{"compound": "In3GaP3Sb", "space_group": "Pm", "method": "GGA-PBEsol", "lattice constant a [Å]": 7.268, "lattice constant b [Å]": 4.179, "lattice constant c [Å]": 7.306}
{"compound": "β-Li3Sb", "system": "neutral missing antimony atom, in the lithium-rich limit, using a cell of 64 atoms", "method": "GGA-PBE", "remark": "doubtful: it includes the strain energy of another functional's geometry", "defect formation energy [eV]": 0.83}
{"compound": "SnGeSSe", "space_group": "R3m", "system": "(11-20) surface, slab thickness = 4.0 Å", "method": "r2SCAN+rVV10", "electron affinity [eV]": 3.71}
{"compound": "Ag2Cu2Al", "space_group": "I4mm", "method": "PET-OMAD-S (machine-learned potential)", "volume [Å³ per atom]": 14.1}
{"compound": "wurtzite InN", "space_group": "P63mc", "system": "(11-20) surface, 7.1 Å film", "method": "GGA-PBE", "electron affinity [eV]": 4.83, "observed": "InN (P63mc): electron affinity 5.8 eV"}
{"compound": "Ge2SeTe", "space_group": "Cm", "system": "(010) surface, slab thickness = 10.1 Å", "method": "HSE06 hybrid DFT", "electron affinity [eV]": 4.00}
{"compound": "ZrTe2", "space_group": "P-3m1", "system": "2D form, 5 layers thick", "method": "PBE+D3(BJ)", "cleavage energy [J/m²]": 0.63}
{"compound": "Sc2GaAl2N5", "space_group": "Imm2", "method": "GGA-PBEsol", "energy of formation [eV per atom]": -1.35}
{"compound": "Sb2Te3", "system": "2D form", "method": "GGA-PBEsol", "electron affinity [eV]": 4.13}
{"compound": "MnNiAl", "space_group": "P63/mmc", "method": "SevenNet-l3i5 (machine-learned potential)", "elastic constant C44 [GPa]": 40.16}
{"compound": "KLiZnS2", "space_group": "I-4m2", "method": "GGA-PBEsol", "lattice constant a [Å]": 3.908, "lattice constant c [Å]": 13.08, "density [g/cm³]": 2.919, "mean distance to the nearest neighbour [Å]": 2.573, "shortest distance between two atoms [Å]": 2.375}
{"compound": "ZrNbMo4S12", "space_group": "Cm", "method": "optB88-vdW", "calculated band gap [eV]": 0.00}
{"compound": "CeMn2Ge2", "space_group": "I4/mmm", "system": "(100) surface, slab thickness = 3.9 Å", "method": "PET-OMat-S (machine-learned potential)", "surface energy [J/m²]": 1.47}
{"compound": "Mo2S3Te", "space_group": "P3m1", "system": "neutral molybdenum on the tellurium site, supercell of 24 atoms", "method": "rev-vdW-DF2", "largest spin moment on one atom [μB]": 1.304}
{"compound": "Hf2ZrTiCl16", "space_group": "P1", "method": "PBE+D3(BJ)", "remark": "doubtful", "hole mass (harmonic mean over directions) [m_e]": 2.002}
{"compound": "Ta3WMo3", "space_group": "R3m", "system": "neutral missing tantalum atom (site 1 of 3), supercell of 28 atoms", "method": "GGA-PBEsol", "density of states within about 0.4 eV of the Fermi level [states/eV per atom]": 0.667}